First-principles data

formula; symmetry; functional; result
MgZr4; C2/m; PET-OMat-S (machine-learned potential); average volume per atom 23.0 Å3/atom
HfNbCS; P-3m1; MACE-MPA-0 (machine-learned potential); "isotropic shear modulus μ (Hill approximation) 108.1 GPa; E_VRH 271.8 GPa; max. Γ phonon freq. (computed cell) 477.8 cm⁻¹; E − E(P-6m2 ordering) -17.86 meV per atom; ν_H 0.257; speed of sound (longitudinal, polycrystalline) 6.011 km s⁻¹"